Computed values

Q: What does r2SCAN give for the Pt<sub>Zn</sub> defect in zincite (ZnO) (μ<sub>tot</sub>(q = +1) = 1 μB, μ<sub>tot</sub>(q = 0) = 0 μB) (remark: the spin is unsure; from an extrapolated curve; such barriers missed their lab check, and real ones can be far lower)?
A: The height of the crossing point above the initial-state minimum in the configuration coordinate diagram, hole capture at q = 0 is 0.01 eV.

Q: What does r²SCAN-D4/SMD//B3LYP-D4 give for hydrolytic Ta–N bond scission by H2O in aqueous solution (oxidised tantalum nitride surface modelled as a TaO(OH)<sub>2</sub>-NHTaO(OH)<sub>2</sub> cluster) (hydrolysis in pure water, 3 additional explicit water molecules) (remark: this method missed its lab check; the metal has fewer neighbors than in many solids, so may react far more easily than its film; the metal may hold too few waters; ωB97M-V's barriers on metals are below measured ones; forms with a further bridge, which can be much lower, were left out)?
A: The ΔG‡ at 25 °C (maximum rise in G from the reactants or any prior minimum) is 44.7 kJ mol⁻¹ and the log10 k (Eyring, per bond, k in s⁻¹, 25 °C, pure water) is 5.0.

Q: What does HSE06 on r²SCAN geometries give for an H atom (neighbours In at 1.92 Å (which has 5 O), In at 2.11 Å (5 O); nearest O at 2.65 and 2.67 Å) at an O vacancy holding one H (charge 0; as H on metal; the missing O was bonded to 4 In; nearest metals In at 2.4 Å, In at 2.5 Å, In at 2.5 Å, In at 2.5 Å and In at 2.6 Å) in glassy In<sub>2</sub>O<sub>3</sub> (remark: a learned potential made the glass; it may ionize in a larger cell; this form is never the stable one in HSE06)?
A: The local s spin magnetization inside the PAW sphere is 0.019 electrons.

Q: What does HSE06 give for an O atom (bonded to 3 Al at 1.75 to 1.84 Å; 3.0 Å from the defect's centre; 2.8 Å into the amorphous Al2O3 from the interface) at an O vacancy with 2 N in place of 2 O beside it (charge +6; 0.1 Å into the amorphous Al2O3 from the interface) in a stack of amorphous Al<sub>2</sub>O<sub>3</sub> on an amorphous InGaZnO<sub>4</sub> substrate (remark: one small model of the interface; includes a wider rearrangement of the stack; an unsure alignment; atoms move off their sites)?
A: The ground-state O partial charge from intrinsic atomic orbitals is -0.88 e.

Q: What does binary-encounter-Bethe (BEB) theory on G0W0 levels//ωB97X-D3(BJ) give for gaseous Mo(allyl)(CO) (name: (allyl)(carbonyl)molybdenum) (remark: not checked against measurements; a ground state's spin is unsure)?
A: The electron-impact ionization rate constant (Maxwellian EEDF, T<sub>e</sub> = 2 eV) is 1.9e-15 m³/s, the electron-impact ionization rate constant (Maxwellian EEDF, T<sub>e</sub> = 3 eV) is 9.6e-15 m³/s, the electron-impact ionization rate constant (Maxwellian EEDF, T<sub>e</sub> = 5 eV) is 4.2e-14 m³/s and the electron-impact ionization rate constant (Maxwellian EEDF, T<sub>e</sub> = 10 eV) is 1.7e-13 m³/s.

Task: estimate the r²SCAN+rVV10 result for Ru substituting for Al at the coincidence interface of Al-terminated θ-CuAl2(001) with two sheets of graphene (substituting on the most compressed Al site, one solute atom per 1.08 nm², matched at 3:20 surface cells, rotated by 15°, graphene strained by 3.5% and -0.4%) (remark: not checked against measurements; an idealized interface, with no sites tried inside the graphene).
Answer: E<sub>seg</sub> relative to a substitutional site in bulk CuAl<sub>2</sub> (negative if bound) -0.11 eV

Q: What does rev-vdW-DF2 give for the band of the umbrella of CH3 bonded to three Ru (2 modes per cell) at the reacting site before the step AlMe2* → AlMe* + Me* (earlier: AlMe3 monomer dissociates at its bond to Me) on Ru(0001) (clean) (A<sub>cell</sub> = 1.0 nm²) (remark: such values missed their lab check in r2SCAN+rVV10; one Me had left the Al atom beforehand, which the equation doesn't show; other bonds also changed, which the equation doesn't show)?
A: The intensity-weighted centroid of the harmonic frequencies is 1156 cm-1.

Task: estimate the HSE06-D3(BJ)//r²SCAN+rVV10 result for the etch step *GeF + HCl(g) → *GeF-Cl + H (on 1 O) (HCl splitting its H-Cl bond) on fluorinated rutile GeO2(110), with 5.6 terminal F and 5.6 bridging F per nm² (1.07 nm² cell) (remark: not checked against measurements; sensitive to the slab's thickness).
Answer: adsorption energy ΔE<sub>ads</sub> of the unreacted species (more negative = more strongly bound) -0.27 eV

Task: estimate the r²SCAN+rVV10 result for the band of the rock of CH3 bonded to Si (mixed with the antisymmetric Si-C stretch of CH3 bonded to Si; the 2nd highest in wavenumber of 3 such; 2 modes per cell) at the reacting site after the step SiMe3(NMe2) → SiMe3* + NMe2* on bare Au(111) (1.2 nm² cell) (remark: not checked against measurements; the real surface's full reconstruction is left out; the product may have lower forms).
Answer: surface-normal component of the infrared intensity per cell 0.2 km/mol

Q: What does HSE06 give for B<sub>Si</sub>-Si<sub>N</sub> in beta-Si<sub>3</sub>N<sub>4</sub> (charge +1, spin 1/2, on the N site with 3 Si at a mean 1.73 Å, about C1 symmetry, nucleus: Si with 4 N at 1.72 to 1.75 Å, 4.04 Å from the atom with the most spin)?
A: The atomic spin population (Voronoi partitioning) is 0.011 electrons, the integrated s spin density inside the atomic PAW sphere is 0.002 electrons, the spin-up minus spin-down p occupation in the atom's PAW sphere is 0.004 electrons and the d contribution to the site's PAW-sphere spin magnetisation is 0.004 electrons.

Q: What does HSE06 give for C<sub>O</sub>-V<sub>O</sub> in α-Al<sub>2</sub>O<sub>3</sub> (μ<sub>tot</sub>(q = +3) = 1 μB, μ<sub>tot</sub>(q = +2) = 0 μB) (remark: it has rearranged away from the named sites; one charge is never the lowest (negative U); such values missed their lab check)?
A: The relaxation energy in charge state +3, from the equilibrium geometry of charge state +2 is 1.53 eV, the Huang–Rhys factor for lattice relaxation after the charge-state change +2 → +3, evaluated in charge state +3 is 22, the effective phonon energy ħΩ in charge state +3, along the +3/+2 configuration coordinate is 61 meV, the relaxation energy in charge state +2, from the equilibrium geometry of charge state +3 is 1.59 eV, the Huang–Rhys factor for lattice relaxation after the charge-state change +3 → +2, evaluated in charge state +2 is 23 and the effective phonon energy ħΩ in charge state +2, along the +3/+2 configuration coordinate is 61 meV.

Q: What does harmonic transition-state theory on optB88-vdW//rev-vdW-DF2 give for the reaction Al(C2H5)(EtCp)* → Al(EtCp)* + C2H5* on Al-terminated Ni2Al3(10-11) (remark: the same calculation in rev-vdW-DF2 missed its lab check on barriers; the barrier may be too low, as DFT didn't follow the whole path; the barrier may be far too high, as the path may not begin at the reactant's lowest pose)?
A: The log10 of the site-normalized backward rate constant in s⁻¹ at unit coverages, 300 °C is 5.8.

Task: estimate the r²SCAN+rVV10 result for the band of the antisymmetric deformation of CH3 bonded to O (6 modes per cell) at the reacting site before the step O-Hf(OMe)3* + H2O → O-Hf(OH)(OMe)2* + MeOH (earlier: Hf(OMe)4 monomer binds at O-H and loses OMe as MeOH) on α-cristobalite SiO2(101) with 4.9 single silanols per nm² (1.6 nm² cell) (remark: such values missed their lab check in r2SCAN+rVV10).
Answer: intensity-weighted centroid of the harmonic frequencies 1487 cm-1 and vibrational wavenumber in the harmonic approximation with hydrogen exchanged for deuterium 1073 cm-1

Q: What does r²SCAN with HSE06 band edges give for the Ba<sub>Ta</sub> defect in anosovite-type Ta<sub>3</sub>N<sub>5</sub> (Wyckoff 4c, CN = 6 (N), d<sub>avg</sub> = 2.08 Å)?
A: The transition level ε(+1/−1) measured from the VBM is 1.15 eV, the transition level ε(+1/−1) measured down from the CBM is 1.12 eV, the transition level ε(−1/−3) measured from the VBM is 1.17 eV and the transition level ε(−1/−3) measured down from the CBM is 1.10 eV.

Q: What does harmonic transition-state theory on r²SCAN+rVV10//rev-vdW-DF2 give for the reaction Rh(Me-amd)(CO)2* → Rh(Me-amd)(CO)* + CO* on Rh(111) precovered with 7.6 CO per nm² (1.57 nm² cell, Me-amd: N,N'-dimethylacetamidinate) (remark: the same calculation in rev-vdW-DF2 missed its lab check on clean surfaces' barriers; the slab's lower magnetic state isn't used; may be too fast, as any rise to the separated fragments isn't counted)?
A: The log10 of the forward rate constant in s⁻¹ at 200 °C is 11.3, the log10 of the forward rate constant in s⁻¹ at 300 °C is 11.8 and the log10 of the forward rate constant in s⁻¹ at 400 °C is 12.1.

Task: estimate the RPBE//rev-vdW-DF2 result for the reaction OC(O)CHC(O)O* → OC(O)CC(O)O* + H* on Pt(111).
Answer: reaction barrier measured from the adsorbed reactant 0.66 eV